Calculated properties

crystal	space group	case	method	remark	E_form [eV]
Zr3WN6	Cmc21, No. 36	neutral W_{i}, 40-atom host supercell, chemical potentials taken from the elemental phases	HSE	doubtful: it includes the strain energy of another functional's geometry	4.34
Y3O	P6322, No. 182	neutral C_{i}, Y-rich limit, 24-atom supercell	MACE-MPA-0 (machine-learned potential)	-	-0.91
Fe8Pt	I4/mmm, No. 139	neutral Pt_{Fe} (next to 13 Fe and 1 Pt), Fe-rich limit, 27-atom supercell	r²SCAN	doubtful	0.37
La5In3	C2/c, No. 15	neutral V_{In} (next to 2 In and 8 La), La-rich limit, 32-atom supercell	r2SCAN+SOC	doubtful: it includes the strain energy of another functional's geometry	0.79
Ba5Ag2Sn	Fmmm, No. 69	neutral V_{Ag} (site 1 of 2), 32-atom host supercell, chemical potentials taken from the elemental phases	MACE-MPA-0 (machine-learned potential)	-	0.82
VWIr2	P4/mmm, No. 123	neutral He_{i}, 32-atom host supercell, chemical potentials taken from the elemental phases	r²SCAN	-	4.98
In4Al3P5Sb2	Cm	neutral Al vacancy (site 3 of 3), 42-atom cell, from the pure elements	GGA-PBEsol	doubtful	2.83
Y2TiNbGe2	P-4m2, No. 115	neutral V_{Y}, 24-atom host supercell, chemical potentials taken from the elemental phases	PET-OMAD-S (machine-learned potential)	-	3.26
K2Li2PbO4	C2/m, No. 12	neutral F_{i}, 27-atom host supercell, chemical potentials taken from the elemental phases	r²SCAN	-	-0.77
Pd6SnSb2	P-62m, No. 189	neutral V_{Pd} (12-fold site), 27-atom host supercell, chemical potentials taken from the elemental phases	r²SCAN	-	0.88
Y4AlS3	Cmmm, No. 65	neutral V_{Al}, 32-atom host supercell, chemical potentials taken from the elemental phases	HSE	doubtful: it includes the strain energy of another functional's geometry	0.78
Sc3HfAl8	P3m1, No. 156	neutral V_{Sc} (next to 12 Al, 1 Hf and 3 Sc), 36-atom host supercell, chemical potentials taken from the elemental phases	optPBE-vdW	doubtful: it includes the strain energy of another functional's geometry	2.53
ordered Ga0.75Al0.25Sb	C2221, No. 20	neutral Ga_{Sb} (next to 2 Al and 2 Ga), 32-atom host supercell, chemical potentials taken from the elemental phases	r2SCAN+D3(BJ)-ATM	-	1.77
BaMg4GeSi2	P4/mmm, No. 123	neutral Mg_{Ge}, 32-atom host supercell, chemical potentials taken from the elemental phases	HSE	doubtful: it includes the strain energy of another functional's geometry	2.56
Sc3GaAl2N6	P-3m1, No. 164	neutral V_{Sc} (site 1 of 2), 48-atom host supercell, chemical potentials taken from the elemental phases	GGA-PBEsol	doubtful	8.85
ZrTaV2Ge2	P4mm, No. 99	neutral Vac_{Ge} (next to 4 Ta, 4 V and 1 Zr), 24-atom host supercell, chemical potentials taken from the elemental phases	HSE	doubtful: it includes the strain energy of another functional's geometry	4.53
Ga5Al3N6As2	P3m1, No. 156	neutral As_{Ga} (site 5 of 5), 48-atom host supercell, chemical potentials taken from the elemental phases	r²SCAN	doubtful	3.14
CaLa2Bi9	P4/mmm, No. 123	neutral H_{i}, 24-atom host supercell, chemical potentials taken from the elemental phases	r²SCAN	-	1.01
Co3Ni5	P2/m, No. 10	neutral Co_{Ni} (site 1 of 3), Ni-rich limit, 32-atom supercell	r²SCAN	-	0.08
RbMgBO3	P213, No. 198	neutral Li_{i}, 24-atom host supercell, chemical potentials taken from the elemental phases	r²SCAN	-	1.67
Ag2ZnCl4	I-4, No. 82	neutral V_{Cl}, 35-atom host supercell, chemical potentials taken from the elemental phases	SOGGA11	doubtful: it includes the strain energy of another functional's geometry	2.01
Ca3Pd2As4	C2/m, No. 12	neutral Ca_{Pd}, 36-atom host supercell, chemical potentials taken from the elemental phases	GGA-PBEsol	-	0.63
ordered CdS0.875Se0.125	Pmm2, No. 25	neutral V_{Cd} (site 1 of 6), 32-atom host supercell, chemical potentials taken from the elemental phases	r2SCAN+D3(BJ)-ATM	-	4.42
Sr2Mg4SnGe3	P-4m2, No. 115	neutral V_{Ge} (5-fold site), 30-atom host supercell, chemical potentials taken from the elemental phases	r²SCAN	-	2.27
Gd3BiO7	Cmcm, No. 63	neutral V_{O} (site 1 of 4), 44-atom host supercell, chemical potentials taken from the elemental phases	r²SCAN	doubtful: it includes the strain energy of another functional's geometry	2.27
Sn2Si4C5Ge	P2, No. 3	neutral C_{Ge}, 48-atom host supercell, chemical potentials taken from the elemental phases	r²SCAN	-	-1.96
ordered Hg0.5Zn0.5Se	Pmn21, No. 31	neutral V_{Zn}, 32-atom host supercell, chemical potentials taken from the elemental phases	HSE	doubtful: it includes the strain energy of another functional's geometry	3.82
CaRu2O6	P-31m	neutral Ca-on-Ru antisite, 27-atom cell, from the pure elements	r2SCAN+D3(BJ)-ATM	doubtful: the cells may be in different spin or electronic states, so their differences needn't come from the stated change	-3.63
Y10Sn3As3	P-62m, No. 189	neutral Sn_{As}, 32-atom host supercell, chemical potentials taken from the elemental phases	HSE	doubtful: it includes the strain energy of another functional's geometry	0.78
Rb2CuBr3	Pnma, No. 62	neutral Cu_{i}, 48-atom host supercell, chemical potentials taken from the elemental phases	HSE	doubtful: it includes the strain energy of another functional's geometry	2.92
Ga2Al2AsSb3	Cm	neutral Ga interstitial, 48-atom cell, from the pure elements	GGA-PBEsol	doubtful: it relaxed to a cell whose proportions differ from the given one's by over 8%	1.30
SrMg8Ir4	I4/mmm	neutral Mg interstitial, 52-atom cell, from the pure elements	GGA-PBEsol	doubtful	2.11